First-principles data

Task: estimate the r2SCAN on r2SCAN+rVV10 geometries result for a surface Al atom (bonded to 3 O, and to S of the adsorbate; 0.6 Å above the adsorbate-free surface's top heavy atom) beside reacted H2S (split into SH (on Al) and H (on O)) on bare α-Al2O3(0001) (coverage 0.73 per nm²) (remark: other products may be lower).
Answer: ground-state Bader charge of Al 2.44 e and Bader charge on core-ionised Al, counting the hole's positive charge 2.76 e